First-principles data

4H-SiC (No. 186), Mg substituting for Si neighboring a C vacancy, 4H polytype, charge +1, spin 1/2, on the hexagonal site of Si and the quasi-cubic site of C, about C1 symmetry, nucleus: C with 4 Si at 1.88 to 1.89 Å, 2.91 Å from the atom with the most spin, the 2nd highest in isotropic coupling's size of 3 such
functional: HSE06
isotropic ¹³C hyperfine coupling constant: 12.3 MHz
anisotropic ¹³C HFC A_aniso (A∥ = A_iso + 2A_aniso): 5.02 MHz
atomic spin population (Voronoi partitioning): 0.045 electrons
net s-electron spin within the atom's projector augmented-wave sphere: 0.003 electrons
l = 1 component of the spin population in the atom's PAW sphere: 0.027 electrons